N3 Ti2 Zr1 (P-3m1), substitutional tin on the titanium site, 1 in every 8 substituted / vdW-DF-cx / density of states within about 0.4 eV of the Fermi energy: 0.418 states/eV per atom
As1 Bi1 In2, freestanding sheet / r2SCAN+rVV10 / density of states within about 0.4 eV of the Fermi energy: 0.242 states/eV per atom
Zr2Ga (I4/mcm) / LDA / density of states within about 0.4 eV of the Fermi energy: 1.022 states/eV per atom
Al5 As6 In1 (P-3m1), substitutional lead on the aluminum site (site 2 of 3), 20% Pb-doped / PBE / density of states within about 0.4 eV of the Fermi energy: 0.369 states/eV per atom
Ir1 Ni5 Pt2 Si4 (P3m1), substitutional silver on the nickel site (next to 4 Ni, 3 Pt and 3 Si), 6.67% Ag-doped / PBE / density of states within about 0.4 eV of the Fermi energy: 0.435 states/eV per atom
Ge1 Hf2 Si1 Te2 (P-4m2) / PBEsol / density of states within about 0.4 eV of the Fermi energy: 0.176 states/eV per atom
Hf1 Si8 Ti7 (Pm), neutral titanium vacancy defect (site 2 of 7), 32-site supercell / PBE / density of states within about 0.4 eV of the Fermi energy: 0.477 states/eV per atom
C2 Nb1 Ta1 (R-3m), substitutional silicon on the carbon site, 1 in every 14 substituted / AM05 / density of states within about 0.4 eV of the Fermi energy: 0.338 states/eV per atom
θ-TaN (P-6m2) / LDA / density of states within about 0.4 eV of the Fermi energy: 0.063 states/eV per atom
As1 Sb1 Si1 Zn1 (R3m), neutral arsenic vacancy defect, 28-site supercell / PBEsol / density of states within about 0.4 eV of the Fermi energy: 0.159 states/eV per atom
Nb1 Si4 Ti3 (Pmmm), neutral silicon vacancy defect (next to 4 Si and 8 Ti), 32-site supercell / PBEsol / density of states within about 0.4 eV of the Fermi energy: 0.670 states/eV per atom
fcc Al, neutral hydrogen interstitial, 27-site supercell / optB86b-vdW (remark: doubtful: the k-mesh, or the interpolation on it, may be too coarse) / density of states within about 0.4 eV of the Fermi energy: 0.421 states/eV per atom